{"formula": "gaseous Mo(CO)(NH3)", "case": "name: ammine(carbonyl)molybdenum", "xc": "ωB97M-V//ωB97X-D3(BJ)", "remark": "spin-contaminated", "energy change on structural relaxation of the anion after vertical electron attachment [eV]": -0.01}
{"formula": "the gas-phase dissociation SiFBr → SiF + Br", "xc": "B2GP-PLYP-D3(BJ)//ωB97X-D3(BJ)", "remark": "not checked against measurements", "D_0 [eV]": 3.87}
{"formula": "peracetic acid oxidation of the Ge–Ge bond of the Ge model cluster GeF3–GeH3 in water", "case": "microsolvated by 3 additional H2O, c(etchant) = 1 mol/L, oxidation in multiple steps", "xc": "ωB97M-V/SMD//B3LYP-D4", "remark": "this method missed its lab check", "electronic energy of the fourth transition state relative to the separated reactants (Ge-O forms, Ge-O breaks, O-O breaks and H transfer) [kJ/mol]": 27.4, "ΔE_elec of the product complex vs. separated reactants [kJ/mol]": -450.3}
{"formula": "CCCC_ad → 2 C2_ad on Ir(211)", "xc": "rev-vdW-DF2", "C–C distance at the transition state (breaking bond) [angstrom]": 2.03, "ν‡ (magnitude of the imaginary frequency, fixed slab) [cm⁻¹]": 578, "q_Bader(ads) at the TS [e]": -1.18, "ΔE_ZPE‡ for the forward reaction [eV]": -0.06}
{"formula": "tungsten diarsenide", "sg": "No. 12", "case": "relaxed using the r2SCAN functional, b the shortest axis and a the longest", "xc": "r²SCAN+SOC", "ρλ (constant λ, from direction-averaged σ) [×10⁻¹⁶ Ω m²]": 26.2}
{"formula": "surface reaction Mo(NH2)(HF)F3(ads) → Mo(NH2)F3(ads) + HF(ads) on Mo/N-terminated β-Mo2N(001)", "xc": "harmonic transition-state theory on optB88-vdW//rev-vdW-DF2", "remark": "the same calculation in rev-vdW-DF2 missed its lab check on barriers; a lower minimum than the products' lies just after the saddle", "log10(k_rev/s⁻¹) at 300 °C, per site at unit coverages": 10.5}
{"formula": "neutral Nb atom interacting with a neutral Hg atom in vacuum", "case": "zero of energy at infinitely separated atoms, lowest electronic state obtained", "xc": "scalar-relativistic r²SCAN", "remark": "not checked against measurements", "pair potential V(r) at r = 1.4 Å [eV]": 49.79, "pair potential V(r) at r = 1.5 Å [eV]": 33.52, "pair potential V(r) at r = 1.6 Å [eV]": 22.58, "pair potential V(r) at r = 1.8 Å [eV]": 10.06, "pair potential V(r) at r = 2 Å [eV]": 4.165, "pair potential V(r) at r = 2.2 Å [eV]": 1.420}
{"formula": "reaction Co(iPr-amd)2* + O* → Co(iPr-amd)* + CH3CH(CH3)NC(CH3)(O)NCH(CH3)CH3* on Co(0001)", "case": "iPr-amd: N,N'-diisopropylacetamidinate", "xc": "optB88-vdW//rev-vdW-DF2", "remark": "this method puts whole depositions too far uphill", "reaction energy at infinite separation of the adsorbed species [eV]": 1.13}